Computed values

An O atom (bonded to 1 In and 3 Zn; 2.88 Å from the defect) at an O vacancy holding one H (charge +1; as H on metal; the missing O was bonded to 3 Ga; nearest metals Ga at 1.6 Å, Ga at 2.1 Å, Ga at 2.7 Å, Ga at 2.8 Å and In at 3.3 Å) in amorphous InGaZnO4 quenched at 3 K/ps was studied in DFT (r2SCAN) (remark: such values missed their lab check; a learned potential made the glass; includes a lasting rearrangement of the glass), where its quadrupole coupling C_Q of ¹⁷O equals 1.63 MHz and its field-gradient asymmetry η equals 0.36.